## amorphous SiO2 with a surface OH density of 4.1 nm⁻², N atom (in C12H34N4Zr; bonded to 2 C and Zr; one of 2 alike) of reacted Zr(NEtMe)4 (turned into C12H34N4Zr (with H2 from the slab, on O)), coverage 0.69 × 10¹⁴ cm⁻²
PBEsol ΔSCF on r²SCAN+rVV10 geometries results
remark: not checked against measurements; one small patch, and a learned potential made the glass; the surface is metastable, as it has a lower form; other products may be lower
N 1s core-level shift with respect to N bound to 2 C and Zr in gaseous Zr(NEtMe)4: 1.11 eV

## aqueous cleavage of the Zn-O bond of Zn(OH)(H2O)2-OGa(OH)2(H2O) (a cluster model of an oxide of In, Ga, Zn or Sn, such as IGZO or ITO) by H2O2 (keeping its O-O bond), alternative path (not the lowest found) with the incoming ligand adding to the metal first, 3 extra explicit waters, 1 M etchant
LC-ωPBE-D3(BJ)/SMD//B3LYP-D4 results
remark: this method missed its lab check; the metal has fewer neighbors than in many solids, so may react far more easily than its film; the metal may hold too few waters; ωB97M-V's barriers on metals are below measured ones; forms with a further bridge, which can be much lower, were left out
activation free energy at 25 °C (largest rise from the reactants or any earlier minimum): 20.1 kJ mol⁻¹

## a single Mo adatom on Cu(110)
transition-state theory on PBEsol with r²SCAN+rVV10's prefactor results
remark: the same calculation in r2SCAN+rVV10 missed its lab check on barriers; the adatom is metastable, as it's lower once it enters or rearranges the surface; functionals disagree on its spin
Γ_hop per path in the easiest direction at 25 °C: 1.2e+09 s⁻¹
Γ_hop per path in the easiest direction at 100 °C: 5.2e+09 s⁻¹
Γ_hop per path in the easiest direction at 250 °C: 2.7e+10 s⁻¹
Γ_hop per path in the easiest direction at 400 °C: 6.6e+10 s⁻¹

## cyclo[C(C(CH3)2)CHCHC(CH2)CHCH]_ad + O_ad → cyclo[C(C(CH2)(CH3))CHCHC(CH2)CHCH]_ad + OH_ad on the (0001) surface of Ru
harmonic transition-state theory on rev-vdW-DF2 results
remark: this method missed its lab check on barriers; the barrier may be too low, as DFT didn't follow the whole path
log10(kf/s⁻¹) at 200 °C, per site at unit coverages: -1.1
log10(kf/s⁻¹) at 300 °C, per site at unit coverages: 1.4
log10(kf/s⁻¹) at 400 °C, per site at unit coverages: 3.2
300 °C reverse rate constant per site at unit coverages, log10(k/s⁻¹): 2.8